First-principles data

Crystal  Symmetry  System  Functional  Remark  Result
GaNbO4  C2/m  (110) surface, 7.2 Å film  DFT (PBEsol)  -  valence band maximum below the vacuum level 7.36 eV
PtHgIn  P4_2/mmc  -  DFT (PBE)  doubtful: the k-mesh, or the interpolation on it, may be too coarse  D(E) averaged from about 0.4 eV below to about 0.4 eV above E_F 0.414 states/eV per atom
PbMgSeTe  R3m  -  DFT (LDA)  -  calculated maximum bandgap in the neighbourhood of the Fermi energy 0.419 eV; calculated electronic gap between occupied and empty levels 0.419 eV
RuNi3  Pmmn  (100) face, 8.2 Å film  DFT (PBEsol)  -  avg. NN distance r_NN 2.459 angstrom; geometric slab thickness excluding atomic radii 6.103 angstrom; closest atom–atom distance 2.437 angstrom
AuGaSTe  R3m  (11-20) face, 8.5 Å film  DFT (PBE)  -  calculated minimum vertical band gap 1.133 eV
CuAlTe2  R-3m  (11-20) face, 8.0 Å film  DFT (PBEsol)  doubtful: it includes the strain energy of another functional's geometry  surface energy σ 0.47 J m-2
Cs2PbSnCl6  Fm-3m  -  DFT (PBEsol)  -  cell volume per atom 34.3 A^3/atom
HfSiC2  R3m  (11-20) face, 6.6 Å film  DFT (r2SCAN)  -  valence band maximum below the vacuum level 3.85 eV
Ti2MoSi6  C222  (001) face, 6.5 Å film  DFT (LDA)  doubtful: it includes the strain energy of another functional's geometry  surface energy σ 2.35 J m-2
InGaSb2  P3m1  neutral Ga-on-In antisite (site 2 of 3), 36-atom cell  DFT (PBE)  -  calculated electronic gap between occupied and empty levels 0.000 eV
ordered In0.5Al0.5P0.5Sb0.5  R3m  Sn(Sb) center, 1 in 7  PET-MAD-S 1.6 (machine-learned potential)  -  ΔE_sub 0.88 eV
PtPdGeSi  P2_1/m  (010) face, 7.2 Å film  DFT (r2SCAN)  -  D(E) averaged from about 0.2 eV below to about 0.2 eV above E_F 0.403 states/eV per atom